DFT results

We ran r²SCAN+rVV10 on BaLaAuTe3 (#62) and found that its size of the La NMR quadrupolar coupling C_Q is 21.9 MHz and its highest nuclear quadrupole resonance frequency of lanthanum is 4.51 MHz.